{"formula": "ZnSnSSe", "sg": "P2/m, monoclinic", "xc": "r²SCAN-L", "cell volume per atom [Å^3/atom]": 21.7}
{"formula": "Fr2Na6Te3Se", "sg": "Fmm2, orthorhombic", "xc": "DFT-HSE06", "theoretical bandgap [eV]": 2.08}
{"formula": "Zr4ZnInN2", "sg": "P-6m2, hexagonal", "xc": "DFT-PBEsol", "remark": "without LO-TO splitting", "highest-frequency Γ mode without LO–TO splitting [1/cm]": 532}
{"formula": "In2Al4N3As3", "sg": "P3m1, trigonal", "case": "on the lattice of In2Al4N3P3", "xc": "DFT-r2SCAN", "average distance from each atom to its closest neighbor [angstrom]": 2.106, "average As-site bond length (4 nearest neighbors) [angstrom]": 2.352}